First-principles data

A neutral vacancy on the Se sublattice (VSe) (next to 3 Nb) in MoNbS2Se2 (P3m1, no. 156) (24-atom cell, from the pure elements) was studied in optB88-vdW (remark: doubtful: it includes the strain energy of another functional's geometry), where its energy of formation equals 2.0 eV.

IrLaGe3 (I4mm, no. 107) was studied in rev-vdW-DF2 (remark: doubtful: it includes the strain energy of another functional's geometry), where its ΔH_f equals -0.7 eV/atom.

Within r²SCAN, a neutral Sb-on-Fe antisite in half-Heusler TaFeSb (F-43m) (24-atom cell) is found to have an average nearest-neighbor outward relaxation at the defect site of 0.207 Å and a maximum host-atom displacement Δr_max of 0.242 Å.

A Mn-for-Ni substitution (MnNi) in Cu2Ni (Fm-3m, no. 225) (1 in 8) was studied in PBEsol (remark: doubtful: the moment doesn't fit the electron count, so bands are partly filled on this k-mesh), where its net μ_spin per cell equals 3.904 Bohr magnetons and its maximum spin magnetic moment on a single atom equals 3.599 Bohr magnetons.

Within PW91, a (0 0 1)-oriented Co2MoB4 surface (Immm, no. 71) (18.5 Å film) (remark: doubtful: it includes the strain energy of another functional's geometry) is found to have a surface energy per unit area of 2.4 J m-2.

Within PBE, NaLiSbNbO6 (R3, no. 146) is found to have a unit-cell parameter a of 5.372 Å and a cell length c of 13.79 Å.

A (1 1 0) slab of orthorhombic tridymite (SiO2) (C222_1, no. 20) (13.2 Å film) was studied in PBE, where its ionization energy equals 6.5 eV. Experimentally, SiO2 (amorphous) has an ionisation energy of 9.4 eV.

Within LDA, TaScO4 (C2/c, no. 15) is found to have a ΔH_f of -3.8 eV/atom.

Within PBEsol, a (1 1 0)-oriented Heusler Ni2MnGe surface (Fm-3m, no. 225) (8.2 Å film) is found to have a vacuum work function of 4.6 eV.

Within PBEsol, Ca2CuAl7 (P4mm) is found to have a DOS near E_F (about ±0.4 eV) of 0.273 states/eV per atom.

Within PBE, the (11-20) surface of Cd5SSe2Te2 (R3m) (8.9 Å film) is found to have an electron affinity (EA) of 4.2 eV.

AlGa2AsN2 (Pm, no. 6) was studied in revPBE+D3(BJ) (remark: doubtful: the cells may differ in a second way, such as a distortion that only some of them made, so their differences needn't come from the stated change), where its DOS near E_F (about ±0.4 eV) equals 0.099 states/eV per atom.

Within PBE+D3(BJ), a (1 0 0)-oriented Cd3SeTe2 surface (I-4m2, no. 119) (4.5 Å film) is found to have an electron affinity (EA) of 3.6 eV.

SnSiGe2 (Pmm2, no. 25) was studied in PBEsol, where its unit-cell parameter a equals 4.107 Å, its length of lattice vector b equals 4.138 Å and its cell length c equals 5.853 Å.

Within PBE, Al4GaScIn2O12 (P1, no. 1) (remark: doubtful: it includes the strain energy of another functional's geometry) is found to have an energy relative to the composition-weighted average of InGaAl2O6 and InScAl2O6 in their Cm forms of 4.117 meV per atom.

a (1 1 0)-oriented L10 FeNi surface (P4/mmm, no. 123) (7.0 Å film) was studied in PBEsol, where its DOS near E_F (about ±0.2 eV) equals 1.060 states/eV per atom, its electron spin polarization in an energy window around E_F equals -66.36 % and its maximum spin magnetic moment on a single atom equals 2.891 Bohr magnetons.

Within revPBE+D3(BJ), InTeI (P2_1/c, no. 14) is found to have an electron effective mass of 1.30 m_0.

A neutral vacancy on the Si sublattice (VSi) in Al2LaBaSi2 (P6/mmm, no. 191) (36-atom cell, from the pure elements) was studied in PW91 (remark: doubtful: it includes the strain energy of another functional's geometry), where its energy of formation equals 0.3 eV.

AgLiCs2Cl4 (P4mm, no. 99) was studied in PBEsol, where its hole effective mass (harmonic mean over directions) equals 1.606 m_0, its G_VRH equals 6.79 GPa, its aggregate Young's modulus Y (VRH) equals 18.34 GPa, its highest Γ-point phonon frequency of the simulation cell equals 378.9 cm-1 and its VRH Poisson's ratio equals 0.349.

VMg7 (Fm-3m, no. 225) was studied in PBE (remark: not the ground state), where its DOS near E_F (about ±0.4 eV) equals 0.666 states/eV per atom, its electron spin polarization in an energy window around E_F equals 1.66 % and its maximum spin magnetic moment on a single atom equals 2.462 Bohr magnetons.

Within PBE, a Bi-for-Mo substitution (BiMo) (site 3 of 3) in Mo3WS6Se2 (Cm, no. 8) (1 in 6) (remark: doubtful: it includes the strain energy of another functional's geometry) is found to have a substitution energy E_sub of 6.5 eV.

A neutral vacancy on the Y sublattice (VY) (site 1 of 2) in NbTaY2O8 (C2, no. 5) (24-atom cell, from the pure elements) was studied in PBEsol (remark: doubtful: the cell isn't fully relaxed), where its energy of formation equals 14.8 eV.

Within r²SCAN, a (0 1 0)-oriented CuAgS surface (Pnma, no. 62) (4.0 Å film) is found to have an avg. NN distance r_NN of 2.236 Å, a film thickness t from the outermost nuclear positions of 3.102 Å and a separation of the closest pair of atoms of 2.159 Å.

Within PBEsol, Hg2Cs4Te3S (Pm, no. 6) is found to have an energy relative to the composition-weighted average of Cs2HgS2 and Cs2HgTe2 in their Pbam forms of 8.519 meV per atom.